1. La2CuRhO6 (space group R-3), at 300 K: r2SCAN κ_L,a 1.9 W m-1 K-1, κ_lat (b axis) 1.9 W m-1 K-1, κ_L along c 1.6 W m-1 K-1
2. Sn2(PO4)Cl (space group Ama2): r2SCAN pressure derivative of the highest mode frequency 6.7 cm-1/GPa, mode Grüneisen parameter γ of the highest optical phonon 0.19, lowest mode Grüneisen constant from 50 cm-1 upwards -0.1, modulus of volume elasticity 31 GPa
3. CdSnSbAs (space group I212121): HSE06+SOC intrinsic electron or hole concentration at 300 K 3.9e+17 cm⁻³, intrinsic electron or hole concentration at 600 K 1.7e+18 cm⁻³, intrinsic electron or hole concentration at 900 K 4.6e+18 cm⁻³
4. Pb2B2O5 (space group P1): r2SCAN piezoelectric stress coefficient e_33 maximized over crystal orientation 0.46 C m⁻², longitudinal d_max 12.3 pC/N, max. piezo charge constant d (shear mode) 19.9 pC/N, hydrostatic piezoelectric strain coefficient (magnitude) 4.4 pC/N, longitudinal piezoelectric g constant maximised over direction 103 mV m/N, max. coupling kt² 1.4 %
5. Sr3FeN3 (space group Cmcm), at 600 K: r2SCAN median phonon MFP for thermal transport 15 nm, median group velocity of heat-carrying phonons 2.4 km s⁻¹, thermal-conductivity-weighted median phonon lifetime 5.1 ps
6. MgAlB14 (space group Imma), at 600 K: r2SCAN third-order anharmonic force in classically sampled thermal configurations as a percent of the harmonic force 18, percentage share of four-phonon interactions in the scattering of heat-conducting phonons 12, percentage of κ_lat carried by phonon coherences 20
7. orthorhombic copper germanide: r2SCAN pressure derivative of the highest mode frequency 3.9 cm-1/GPa, mode Grüneisen parameter γ of the highest optical phonon 2.28, lowest mode Grüneisen constant from 50 cm-1 upwards 1.9, modulus of volume elasticity 144 GPa
8. ordered CuIn0.5Ga0.5Se2 (space group I-4): r2SCAN high-frequency edge of the phonon DOS 245 cm-1, frequency of the uppermost LO branch as q → 0 244 cm-1, average phonon frequency ⟨ω⟩ 145 cm-1, Debye characteristic temperature from the first moment of the phonon spectrum 278 K, width of the widest forbidden frequency range between phonon bands 12 cm-1, E_ZPE 27.0 meV/atom